DFT (r2SCAN) run on tantalum nickel arsenide TaNi7As2 (space group I4/mmm, No. 139) finished: spectral reflectance R(λ) at 450 nm = 55 %, spectral reflectance R(λ) at 550 nm = 60 %, spectral reflectance R(λ) at 633 nm = 63 %, spectral reflectance R(λ) at 650 nm = 65 %
DFT (r2SCAN) run on YIrF6 (space group R-3), 193Ir Mössbauer spectrum finished: isomeric shift of iridium referred to Ir metal = -3.25 mm/s